Computed values

With MS2, we obtain for Cr3Si in Fm-3m (+3% biaxial strain in the (110) plane, other dimensions held) (remark: doubtful) a density of states N(E) averaged over approximately EF ± 0.2 eV of 0.429 states/eV per atom, a mean carrier speed at the Fermi energy of 3.057 10⁵ m/s, a degree of spin polarisation around EF of -97.79 %, a largest on-site spin moment of 1.773 μ_B, an energy difference ΔE with respect to the unstrained lattice of 29.65 meV/atom and an average in-plane stress (σxx + σyy)/2 (tensile > 0) of 12.81 GPa. Calculations on karelianite (V2O3) (+2% uniaxial strain along [1-100]) with vdW-DF-cx yield a net magnetic moment μ of 0.00 μB/atom. With r²SCAN, we obtain for CsCl-type CaHg in Pm-3m a compression modulus of 42 GPa. With LDA (VWN), we obtain for MnBr2 in C2/m (+1.5% shear strain between [010] and [001]) (remark: doubtful: it includes the strain energy of another functional's geometry) an energy difference ΔE with respect to the unstrained lattice of -0.004 meV/atom. With revPBE, we obtain for Hf2SnBaO6 in P4/mmm (at 5 GPa) (remark: doubtful) a conduction-band effective mass of 0.85 m_0. Calculations on CrNa4F7 in F-43m with PBE+U yield a lattice parameter along the a axis of 9.392 angstrom. Calculations on BaCaSb4 in Pm (-2% biaxial strain in the (100) plane) with GGA-PBEsol yield a volume per atom of 30.2 Å^3/atom. Calculations on Cu3AgO2 in Cmce (-1% uniaxial strain along [100]) with GGA-PBEsol yield a computed lowest direct bandgap of 0.452 eV.